DFT results

| formula | symmetry | case | method | remark | result |
|---|---|---|---|---|---|
| clean Mo(110) | - | reaction MoCl5 → MoCl4* + Cl* at a full inhibitor layer of C6H6 (bound by C6H6 → C6H5* + ½ H2; 2.6 per nm²), surface cell area 1.54 nm², p = 10 Pa | transition-state theory on rev-vdW-DF2//r2SCAN+rVV10 | not checked against measurements; an upper limit; other bonds change too; the adsorbed precursor is ionized, so this holds only at about one per cell; the inhibitors move aside, over an unknown barrier; with estimated vibrations | log10 of the net rate per site in s⁻¹ at 250 °C, ignoring competing reactions 4.1; log10 of the net rate per site in s⁻¹ at 400 °C, ignoring competing reactions 4.1; log10 of the net rate per site in s⁻¹ at 550 °C, ignoring competing reactions 3.8 |
| SiFI3(ads) → SiFI2(ads) + I(ads) on CoSi(100) with mixed Co/Si termination | - | - | rev-vdW-DF2 | not checked against measurements | ΔE_r (each adsorbed species calculated separately) -0.55 eV |
| BN | F-43m | C on N's site next to a vacancy of B, in its lowest form at each charge | r²SCAN | not checked against measurements | V_rel (q = -2, E_F = VBM) 3.3 Å3; V_rel (q = -2, E_F = CBM) 2.2 Å3; dΔE_f/dε for (001) in-plane biaxial strain (positive in tension), q = -2, ε_F = 0 at the VBM -127 meV/%; dE_f/dε for uniaxial stress ∥ [110] (ε > 0 in tension, q = -2, E_F = E_VBM, min. over orientations) -130 meV/%; max. dE_f/dε over orientations (uniaxial stress ∥ [110], tensile ε > 0, q = -2, E_F = E_VBM) 3 meV/% |
| amorphous indium gallium oxide with an atomic In:Ga ratio of 1:2 | - | O atom (bonded to 4 Ga; 3.10 Å from the defect) at interstitial H (charge +1; as a hydroxyl; nearest metals Ga at 2.5 Å, Ga at 2.5 Å, Ga at 2.7 Å, Ga at 3.3 Å and Ga at 3.5 Å) | r²SCAN | such values missed their lab check; a learned potential made the glass | electric quadrupole coupling constant C_Q of the O-17 nucleus 2.01 MHz; EFG asymmetry parameter η 0.60 |